Calculations on the defect formed when C substituted on the Ca site rearranges in Al₂Ca (Fd3̄m, #227) with r2SCAN + defect scattering theory (remark: not checked against measurements; a host atom left its site as it relaxed) yield a residual resistivity in the dilute limit of 32.0 μΩ cm per at.%. Calculations on a free-standing (111) film of 10 cation layers cut from polar orthorhombic (Pca21) HfO2 (polar axis c, with 1 × (OH⁻ added on the positive face and H⁺ added on the negative face) per 45 Å² cell) with r2SCAN on r2SCAN+rVV10 geometries (remark: not checked against measurements) yield a surface energy (mean of both faces, relative to the crystal and free H2O at 0 K) of 1.06 J/m2, an energy relative to the bulk monoclinic (P21/c) phase and free H2O at 0 K of 210.4 meV per cation, an energy of the crystal that it was cut from relative to the bulk monoclinic (P21/c) phase of 61.7 meV per cation and an energy change from the bare film (per pair of charges put on the faces, taking up H2O, negative if favorable) of -3.483 eV. Calculations on the etch step (*Ge)2(*GeH)Ge• + ClF3(g) → (*Ge)2(*GeH)GeF + ClF2(g) (the dangling bond taking F from ClF3) on H-terminated Ge(100)-(2×1) (one H per dimer atom) (in-plane cell area of 1.28 nm²) with r2SCAN+rVV10 (remark: a structure isn't fully relaxed) yield a length of the new Ge-F bond in the product of 1.77 Å. With RPBE + Boltzmann transport, we obtain for Au₂InLu₂ (P4/mbm, #127) (remark: the same calculation in r2SCAN missed its lab check; the phonons aren't converged; the lattice has imaginary phonons at 295 K in one or more functionals) a phonon-limited resistivity at 673 K (along a) of 120 μΩ cm, a phonon-limited resistivity at 673 K (along c) of 54.8 μΩ cm and a phonon-limited resistivity at 673 K (averaged over directions) of 85.8 μΩ cm. Calculations on B on Ga's site next to Sc on Ga's site in wurtzite GaN (P63mc) (charge +1, spin 1/2, about Cs symmetry, nucleus: N with 4 Ga at 1.93 to 1.96 Å, 2.98 Å from the atom with the most spin, mean of 2 alike) with r2SCAN on HSE06 geometries yield a quadrupole coupling eQVzz/h of ¹⁴N of 0.20 MHz and a net spin on the atom (in its Voronoi cell) of 0.053 electrons. With hybrid DFT (HSE06), we obtain for Sc replacing Mg in rocksalt MgO (charge 0, spin 1/2, about D4h symmetry, nucleus: O with 6 Mg at 2.10 to 2.11 Å, 3.64 Å from the atom with the most spin, mean of 8 alike) a principal ¹⁷O hyperfine value (smallest in size) of 0.07 MHz, a principal ¹⁷O hyperfine value (middle in size) of 0.13 MHz, a principal ¹⁷O hyperfine value (largest in size) of -0.64 MHz and a core-polarization part of the isotropic ¹⁷O hyperfine coupling of 0.03 MHz. Calculations on the band of the antisymmetric Si-C stretch of CH3 bonded to Si (mixed with the rock of CH3 bonded to Si; 5 modes per cell) on a-SiO₂ with OSi(CH3)3 and OH surface densities of 2.1 and 2.1 nm⁻² (simulation cell of 1.5 nm²) with r2SCAN+rVV10 (remark: such values missed their lab check in r2SCAN+rVV10; one small patch, and a learned potential made the glass; less sure, as it couples to atoms that were held) yield a harmonic wavenumber of the band's lowest mode of 689 cm-1 and a harmonic wavenumber of the band's highest mode of 699 cm-1. With hybrid DFT (HSE06), we obtain for O interstitial (O_i) near the interface, o-Hf₀.₅Zr₀.₅O₂(100) on a-SiO₂ (0.2 Å into the orthorhombic Hf0.5Zr0.5O2 from interface 1, bonded to 1 Hf + 2 Zr at charge +1, bonded to 1 Hf + 2 Zr at charge -2) (remark: one site in one model; the defect moves or rebonds away from this site) a net spin moment (charge state -1) of 1 μB, a length of the O atom's shortest bond, to Zr (charge state -1) of 2.112 Å, an intrinsic atomic orbital (IAO) charge of the O atom (charge state -1) of -0.70 e and a largest Hirshfeld spin of one atom, on O (charge state -1) of 0.62 μB. With rev-vdW-DF2, we obtain for an ordered monolayer of the amine C10H6F17N (R-NH2 → RNH2*, R = 1H,1H,2H,2H-perfluorodecyl) on clean rutile TiO₂(110) slab (grafting density 3.49 molecules/nm², 2 per simulation cell) (remark: this kind of calculation missed its lab check; sensitive to the slab's thickness; such tilts were far too large) a mean tilt of the tails from the surface normal of 28 degrees. Calculations on a pair made of Te replacing P and interstitial H in zincblende GaP (charge +1, spin 1/2, about Cs symmetry, nucleus: P with 4 Ga at 2.36 Å, 2.36 Å from the atom with the most spin) with PBEsol on HSE06 geometries (remark: this charge is never the stable one; the isotropic part lacks core polarization; in a test radical the isotropic part was over 25% off the all-electron value) yield an isotropic ³¹P hyperfine coupling a of 63.6 MHz and an axial ³¹P hyperfine coupling b (A∥ = a + 2b) of 11.4 MHz. Calculations on C on O's site next to Fe on Ga's site in beta-Ga2O3 (C2/m) (in its lowest form at each charge) with DD-r2SCAN (remark: the pair may not be bound; not checked against measurements) yield a relaxation volume (charge 0) of 7.1 Å³. Calculations on a Ga atom (bonded to 4 O; 3.52 Å from the defect) at an O vacancy with two H 3.9 and 4.1 Å away (charge 0; as two H on metals; the missing O was bonded to 3 Ga; the metals nearest to the vacant site are Ga at 2.1 Å, Ga at 2.1 Å, Ga at 2.8 Å, Ga at 2.9 Å and Ga at 2.9 Å) in non-crystalline In-Ga oxide of metal composition In:Ga = 1:5 with DFT (r2SCAN) (remark: such values missed their lab check; a learned potential made the glass; includes a lasting rearrangement of the glass) yield a quadrupole coupling C_Q of ⁷¹Ga of 17.9 MHz and a field-gradient asymmetry η of 0.72. With r2SCAN+rVV10//rev-vdW-DF2, we obtain for the surface reaction SiHCl₃* → SiHCl₂* + Cl* over IrSi(011), Si-terminated, axes b < a < c, with a preadsorbed Si density of 7.6 per nm² (A = 1.57 nm²) (remark: the same calculation in rev-vdW-DF2 missed its lab check on clean surfaces' barriers; the clean surface's value is doubtful; the saddle is mainly another motion than the bond's breaking) an energy of the transition state less that on the clean surface, both relative to the gas of 0.37 eV. Calculations on the band of the bend of OH bonded to Ga (mixed with the rock of CH3 bonded to Si; the lower in wavenumber of 2 such; 2 modes per cell) at the reacting site after the step O-H* + SiMe3(NMe2) → O-SiMe3* + HNMe2 on GaAs(110) fully covered with Ga–OH and As–H groups (one adsorbate per top-layer Ga or As) (simulation cell of 1.4 nm²) with DFT-PBEsol (remark: the product may have lower forms) yield a harmonic wavenumber (intensity-weighted mean) of 825 cm-1. Calculations on an ordered monolayer of the thiol C10H5F17S (R-SH → RS* + ½ H2, R = 1H,1H,2H,2H-perfluorodecyl) on clean nickel (111) surface (grafting density 2.75 molecules/nm², 1 per simulation cell) with rev-vdW-DF2 (remark: this kind of calculation missed its lab check) yield a monolayer thickness (from the uncoated surface's top atom to the molecules', not counting H) of 11.9 Å. With DFT (r2SCAN), we obtain for the bcc Mo(001)/C (6.7 atoms/nm²)/bcc Mo(001) interface (listed in order from bottom to top, close-packed rows aligned in plane) (remark: this method missed its lab check; an idealized interface; a lower electronic state may exist; it has moments that may be an artifact) a work of separation (at the weakest cut) of 4.49 J/m². With RPBE//r2SCAN+rVV10, we obtain for the reaction Ga(C2H5)3(g) + H* → Ga(C2H5)2* + C2H6(g) (exchange with a surface group; the molecule's C atom bonds to the surface group's H atom, and the rest of the molecule stays on the surface) at a surface N atom on H-covered InN(000-1) (H on three top atoms in four, 1.30 nm² cell) (remark: not checked against measurements) an adsorption energy before reaction (negative if bound) of -0.24 eV, a reaction energy (from the separated reactants to the separated products) of -0.24 eV, a reaction energy (from the separated reactants to the adsorbed products, before desorption) of -0.08 eV and a desorption energy of the gaseous product of -0.16 eV. With DFT (r2SCAN), we obtain for Ag (Fm3̄m, #225) (tensile axis ∥ [111], all other σ_ij = 0) a transverse strain (perpendicular to the load and to [1-10], at 1% tensile strain) of -0.3 %, a transverse strain (perpendicular to the load and to [1-10], at 2.5% tensile strain) of -0.7 %, a transverse strain (perpendicular to the load and to [1-10], at 5% tensile strain) of -1.3 % and a transverse strain (perpendicular to the load and to [1-10], at 7.5% tensile strain) of -1.7 %. Calculations on an H atom (neighbours In at 1.91 Å (which has 6 O), In at 2.14 Å (5 O), In at 2.40 Å (5 O); nearest O at 2.41 and 2.45 Å) at an O vacancy holding one H (charge +1; as H on metal; the missing O was bonded to 4 In; nearest metals In at 2.0 Å, In at 2.3 Å, In at 2.4 Å, In at 2.5 Å and In at 3.3 Å) in amorphous In-Ga oxide (In:Ga = 2:1) with HSE06 on r2SCAN geometries (remark: such values missed their lab check, which had only other elements; a learned potential made the glass; includes a lasting rearrangement of the glass) yield a quadrupole coupling C_Q of ²H of 0.032 MHz and a field-gradient asymmetry η of 0.83. Calculations on one CO molecule in amorphous As2Se3 (at one cell's lowest site, centred 2.7 Å from the nearest atom of the undisturbed glass, closest contact C to As 2.76 Å) with r2SCAN+rVV10 (remark: not checked against measurements; a learned potential made the glass) yield a solution energy (from the free gas, negative if bound) of -0.12 eV and a zero-point correction to the solution energy of 0.04 eV. Calculations on an O atom (bonded to 1 In and 2 Ga; 3.79 Å from the defect) at interstitial H (charge +1; as a hydroxyl; nearest metals Ga at 2.3 Å, Ga at 2.4 Å, In at 2.8 Å, Ga at 2.9 Å and In at 3.0 Å) in amorphous In-Ga-Zn-O (In:Ga:Zn = 1:2:1) with LAK on r2SCAN geometries (remark: such values missed their lab check; a learned potential made the glass; includes a lasting rearrangement of the glass) yield a quadrupole coupling C_Q of ¹⁷O of 4.91 MHz. Calculations on perovskite BaZrO3 with 1 Na for Ba and 1 F for O in 8 formula units (lowest arrangement found, stress-free, space group Amm2, pseudocubic axes a ≤ b ≤ c) with DFT-PBEsol (remark: not checked against measurements; its symmetry isn't settled; includes local shifts around the defects) yield a mean polar displacement of Zr along a of 0.001 Å, a mean polar displacement of Zr along b of 0.001 Å and a mean polar displacement of Zr along c of 0.000 Å. With DFT (LDA), we obtain for Mg-doped layered hexagonal BeO (4.17% of cation sites, layers held flat) (zero pressure, one Be₄₆Mg₂O₄₈ SQS) (remark: the same calculation in HSE06 missed its lab check) a calculated band gap (counting any defect levels) of 6.13 eV. With r2SCAN on HSE06 geometries, we obtain for a pair made of Ge replacing Zr and Mg replacing Zr in monoclinic O₂Zr (charge -1, spin 1/2, about C1 symmetry, nucleus: Zr with 7 O at 2.09 to 2.21 Å, 3.12 Å from the atom with the most spin) (remark: this charge is never the stable one; the isotropic part lacks core polarization; in a test radical the isotropic part was over 25% off the all-electron value) an axial ⁹¹Zr hyperfine coupling b (A∥ = a + 2b) of 0.26 MHz. With B3LYP-D4/C-PCM, we obtain for the first saddle point for OH⁻-driven Si-N bond cleavage in Si(CH₂SiH₃)(OH)₂-NHSiH₃, a cluster model for SiCN, with the N(CH₃)₄⁺ cation, in aqueous solution (3 further explicit waters, etchant at 1 mol/L, its parts already together, associative path; at this point: Si-O forms) a Si-N distance (bond to the leaving group) of 1.725 Å, a magnitude of the imaginary frequency of 133 cm-1, a Si-O distance (forming bond) of 2.457 Å and an angle between the forming bond and the bond to the leaving group of 80 degrees. Calculations on a pair made of Sc replacing Hf and a vacancy on the O sublattice in HfO₄Zr (Pc, #7) (polar orthorhombic phase, Hf and Zr in alternate (001) planes, charge +2, spin 1/2, on the O site with 2 Hf and 1 Zr at a mean 2.11 Å, about C1 symmetry, nucleus: O with 2 Zr at 2.17 to 2.27 Å and 1 Sc at 2.24 Å, with the most spin) with hybrid DFT (HSE06) yield a principal ¹⁷O hyperfine value (smallest in size) of 73.1 MHz, a principal ¹⁷O hyperfine value (middle in size) of 74.2 MHz, a principal ¹⁷O hyperfine value (largest in size) of -291 MHz and a core-polarization part of the isotropic ¹⁷O hyperfine coupling of 104 MHz. With hybrid DFT (HSE06), we obtain for a pair made of Al replacing Si and a vacancy on the Si sublattice in 4H-CSi (first defect on the hexagonal (h) and second on the cubic (k) Si site, net magnetic moment 3 μB when the charge is -2 and 2 μB when it is -3) (remark: the spin is unsure; the pair isn't bound at some charges) a transition level above valence band (-2/-3) of 2.72 eV and a transition level below conduction band (-2/-3) of 0.42 eV. With r2SCAN+rVV10, we obtain for the reaction C=C + NH3 → C(NH2)-CH of one molecule with one C=C bond in a-C:H with 36 at.% H (modeled as C₉₆H₅₄) (typical C=C bond (1.32 Å) whose attacked C has 3 C neighbours and whose other C has 3 C neighbours angled at 116° and 126° to the bond) (remark: not checked against measurements; the glass is a bond-switching model) an energy of the molecule beside the bond before it reacts (relative to the free gas and the empty glass) of -0.47 eV. Calculations on a Ga atom (bonded to 4 O; 2.33 Å from the defect) at interstitial H (charge -1; as a hydroxyl; nearest metals Ga at 2.3 Å, Ga at 2.4 Å, In at 2.8 Å, In at 2.8 Å and Zn at 2.9 Å) in amorphous In-Ga-Zn-O (In:Ga:Zn = 1:1:2) with DFT (r2SCAN) (remark: not checked against measurements; a learned potential made the glass; it may ionize in a larger cell; metals trap two of the electrons, and in HSE06 such forms are almost never as stable as charge +1; includes a lasting rearrangement of the glass; without the cell's charged background, about 0.2 eV higher per unit of positive charge; with the core hole its sign may differ) yield an initial-state Ga 1s binding-energy shift (relative to its element's mean in the defect-free film) of 0.03 eV and an initial-state Ga 1s binding-energy shift (relative to the same atom without the defect) of 0.10 eV. Calculations on an added N atom (bonded to 1 O at 1.52 Å, 1 Zn at 2.01 Å and 2 Hf at 2.12 to 2.14 Å; 0.2 Å into the amorphous HfO2 from the interface) at an O vacancy with added NH (charge +2; 0.4 Å into the amorphous In3GaZn2O8 from the interface) in a stack of HfO₂ on In₃GaZn₂O₈ (both amorphous) with PBEsol ΔSCF on HSE06 geometries (remark: atoms' shifts narrowly missed their lab check; one small model of the interface; includes a wider rearrangement of the stack; the passivant doesn't stay bonded at the defect; a lower structure may be missing) yield a core-level N 1s binding energy (on a scale that puts the mean O 1s line of the amorphous HfO2 at 531 eV, calibrated to one measured line of each element) of 399.14 eV. With transition-state theory on PBEsol with r2SCAN+rVV10's prefactor, we obtain for one Mn adatom at the triangular-microfaceted B step of the Re(0001) surface (remark: the same calculation in r2SCAN+rVV10 missed its lab check on barriers) a rate per path of hopping along the step's foot (25 °C) of 1.2e+09 s⁻¹, a rate per path of hopping along the step's foot (100 °C) of 5e+09 s⁻¹, a rate per path of hopping along the step's foot (250 °C) of 2.5e+10 s⁻¹ and a rate per path of hopping along the step's foot (400 °C) of 6e+10 s⁻¹. With r2SCAN + T-matrix and Boltzmann transport, we obtain for interstitial Ni in zinc-blende AlP (F-43m) (neutral, 1e20 defects/cm³) (remark: this method missed its lab check; rough, as an atom is too loosely held to be harmonic) a lattice thermal conductivity at 300 K (free paths limited by boundaries to 20 nm) of 12.4 W/(m K), a lattice thermal conductivity at 300 K (free paths limited by boundaries to 100 nm) of 27.2 W/(m K) and a lattice thermal conductivity at 300 K (free paths limited by boundaries to 1000 nm) of 47.3 W/(m K).